rev-vdW-DF2 gives the band of the rock of CH3 bonded to Si (mixed with the motion of the slab's own bonds; the 3rd highest in wavenumber of 3 such; one mode per cell) at the reacting site after the step O-H* + SiMe3(NMe2) → O-SiMe3* + HNMe2 on Q³ α-cristobalite SiO2(101) surface (4.9 SiOH nm⁻²) (in-plane cell area of 1.6 nm²) (remark: such values missed their lab check in r2SCAN+rVV10; the product may have lower forms; less sure, as it couples to atoms that were held) a ν̃_harm of 665 cm^-1.
DD-PBE0 on HSE06 geometries gives the Cd-Mn pair (Cd_{Ga}–Mn_{Ga}) in gallium nitride (GaN) (charge -1, spin 2, about Cs symmetry, nucleus: Ga with 4 N at 1.92 to 1.96 Å, 3.2 Å from the atom with the most spin, mean of 2 alike) a nuclear quadrupole coupling constant (NQCC) of gallium-69 of -4.71 MHz and an atomic spin population (Voronoi partitioning) of 0.012 electrons.
rev-vdW-DF2//r2SCAN+rVV10 gives the ligand transfer F* + HBr → Br* + HF, which hands Br to a top Ca atom (originally bonded to 7 F) on (111) CaF2 (surface area of 1.52 nm² per cell) (remark: r2SCAN+rVV10 missed its lab check on barriers; a barrierless path may exist; a higher saddle may lie on the way; the saddle covers only a later part of the step) an activation barrier relative to the initial state of 0.10 eV and an apparent activation barrier relative to the separated reactants of -0.21 eV.
r2SCAN on HSE06 geometries predicts that the Si-Zr pair (Si_{Al}–Zr_{Al}) in alpha-Al2O3 (charge +1, spin 1/2, about C1 symmetry, nucleus: Si with 6 O at 1.69 to 1.91 Å, part of the defect, 3.31 Å from the atom with the most spin) (remark: this charge is never the stable one) has an atomic spin population (Voronoi partitioning) of 0.013 electrons.
rev-vdW-DF2//r2SCAN+rVV10 predicts that the ligand transfer O* + NbF5 → O-NbF4* + F*, which hands F to a top In atom (originally bonded to 5 O) on clean In2O3(111) surface of the bixbyite phase (surface area of 1.78 nm² per cell) (remark: not checked against measurements; a halogen has also taken the site of a surface O) has a reaction energy from the separated reactants to the product, at the best site found of -1.52 eV.
HSE predicts that a Si dangling bond (backed by two Si and one O) with As in place of the Si near the interface of HfO2/SiO2 on Si(001) (0.5 Å into the silicon from its lower (001) interface with SiO2 (interface 4)) (remark: one site in one model) has a total spin moment in charge state 0 of 0.00 μB, an As–O bond length, the shortest bond of the As atom, in charge state 0 of 1.791 Å and a Q(As) from IAO analysis, charge state 0 of 0.39 e.
r²SCAN gives the recoil ejection of S from the surface of surface obtained by adding 5.1 S atoms per nm² to bare Mo(100) (outermost S atom with 5 S-Mo bonds to the surface, recoil along the outward surface normal, 0.79 nm² cell, 0 K) (remark: this method missed its lab check on differences between elements' cohesive energies) an E_removal (neutral S to infinite separation, unrelaxed) of 6.91 eV.
r²SCAN gives an In atom (bonded to 5 O; 3.62 Å from the defect) at an O vacancy (charge +2; the missing O was bonded to 1 Ga and 2 Zn; nearest metals Zn at 2.3 Å, Zn at 2.4 Å, Ga at 2.5 Å, Zn at 2.9 Å and Ga at 3.0 Å) in amorphous mixed oxide of indium, gallium and zinc in the atomic proportions 1:3:6 (remark: such values missed their lab check, which had only other elements; a learned potential made the glass) a nuclear quadrupole interaction constant C_Q(¹¹⁵In) of 174 MHz and an EFG tensor asymmetry of 0.84.
HSE gives the N interstitial (N_{i}) in bromellite (BeO) (in the q = -1 charge state) a d(N–Be) for the 4th nearest Be atom of 2.04 Å and a bond-stretching force constant k between N and its 4th closest Be atom of -0.3 eV/Å².
r²SCAN predicts that Sn on In's site next to a vacancy of Ga in CuAu-I ordered InGaAs2 (space group P-4m2) (In and Ga in alternate (001) planes (the real alloy is mostly random), charge -2) (remark: such values missed their lab check; one k-point can split like atoms by about 0.3 eV) has an As 3d XPS binding energy shift from the pristine host (initial-state approximation, one atom 4.5 Å away from the defect center) of 0.02 eV.
binary-encounter-Bethe (BEB) theory on G0W0 levels//ωB97X-D3(BJ) gives gaseous OsI3 (name: osmium triiodide) (remark: not checked against measurements) a Maxwellian-averaged ionization rate coefficient at an electron temperature of 2 eV of 1.4e-15 m³/s, a Maxwellian-averaged ionization rate coefficient at an electron temperature of 3 eV of 9.5e-15 m³/s, a Maxwellian-averaged ionization rate coefficient at an electron temperature of 5 eV of 5e-14 m³/s and a Maxwellian-averaged ionization rate coefficient at an electron temperature of 10 eV of 2.1e-13 m³/s.
binary-encounter-Bethe (BEB) theory on G0W0 levels//ωB97X-D3(BJ) predicts that gaseous BH2(CO) (name: carbonyldihydridoboron) (remark: not checked against measurements) has an electron energy at the ionization cross section maximum of 80 eV.
rev-vdW-DF2//r2SCAN+rVV10 gives the reaction O-H* + Si2Cl6 → O-Si(SiCl3)Cl2* + HCl (first ligand exchange; SiCl3 = trichlorosilyl) on hydroxylated wurtzite ZnO(10-10), with 3.0 terminal OH, 3.0 bridging OH and 3.0 H2O per nm² (1.34 nm² cell) (remark: not checked against measurements; that state lies past the path's highest saddle) an E_ads before reaction (negative = bound) of -0.80 eV.
DD-r2SCAN gives N on C's site next to Ti on Si's site in 4H-SiC (space group P63mc) (in its lowest form at each charge) (remark: not checked against measurements) a minimum principal component of the elastic dipole tensor for q = 0 (positive = expansive) of -0.5 eV, a P2 (q = 0), elastic dipole tensor eigenvalue with P1 ≤ P2 ≤ P3 (positive for expansion) of 7.8 eV and a largest principal value of the elastic dipole tensor in charge state 0 (positive for lattice expansion) of 10.9 eV.
DD-PBE0 on HSE06 geometries gives the N-N pair (N_{O}–N_{O}) in HfSiO4 (space group #141) (q = +1, S = 1/2, approximately C1 symmetry) (remark: a lower, rearranged state exists) a total spin population on the Hf atoms of 0.03 electrons, a total spin population on the N atoms of 0.84 electrons, a total spin population on the O atoms of 0.09 electrons and a total spin population on the Si atoms of 0.04 electrons.
RPBE at r2SCAN's lattice predicts that the Ti-O pair (Ti_{Zr}–O_{i}) in monoclinic ZrO2 (space group #14) (charge state +1, C1 symmetry) has an O–O bond length at the defect of 1.395 Å.